Calculated properties

At the DFT-r2SCAN level, Sc2Au5Al [P4/mmm] shows a volume of 18.0 Å³/atom. According to Boltzmann equation in r²SCAN+U, with Mg's mass set to 58.7, MgNiO2 [R-3m] (temperature: 300, mass of: Mg, mass: 58.7) (remark: without scattering by spins) has a lattice thermal conductivity along b at 300 K by the Boltzmann equation in r2SCAN+U, with one element's mass changed of 25.19 W/(m K) and a lattice thermal conductivity along c at 300 K by the Boltzmann equation in r2SCAN+U, with one element's mass changed of 26.49 W/(m K). According to DFT-r2SCAN, As2S3 [C2/c] has an electronic permittivity by r2SCAN of 6.03. As measured, As2S3 (phase not stated) has an electronic permittivity of 7.5. According to r²SCAN+U, triclinic Ti₅V₂O₁₃ [P1̄, No. 2] has a calculated band gap of 1.09 eV. At the DFT-r2SCAN level, trigonal BaY₂ZrTe₆ [P3̄1m, No. 162] shows a calculated Kane energy of the transition across the least direct gap of 0.53 eV. According to r²SCAN+D4, monoclinic AsTe₂ [P2₁/c, No. 14] has a bulk modulus of 19 GPa. According to r²SCAN+U, BaNi4O8 [R-3m] has a bulk modulus of 98 GPa. According to DFT-HSE06, β-aluminum titanate [Cmcm, No. 63] has a calculated least direct gap of 5.01 eV. At the HSE06+D3 level, rhombohedral Li₅SrMgBi₂Sb [R3m, No. 160] shows a calculated band gap of 1.06 eV. According to r²SCAN+rVV10, BaCa4Se5 [R-3m] has a volume of 27.7 Å³/atom. According to DFT-r2SCAN, monoclinic Cs₄AgPO₄ [P2₁/c, No. 14] has a bulk modulus of 18 GPa. At the Boltzmann equation in r²SCAN+rVV10 level, MgZnS2 [P-4m2] (temperature: 300) shows a mean lattice thermal conductivity at 300 K by the Boltzmann equation in r2SCAN of 17.96 W/(m K), a lattice thermal conductivity in r2SCAN with dispersion forces at 300 K in the worst direction of 15.5 W/(m K), a ratio of the best direction's lattice thermal conductivity to the worst's at 300 K by the Boltzmann equation in r2SCAN of 1.24, a mean width of the phonons, as a share of their frequency, at 300 K by the Boltzmann equation in r2SCAN of 1.00 % and a share of the lattice thermal conductivity that is tunnelling between modes at 300 K by the Boltzmann equation in r2SCAN of 0.54 %.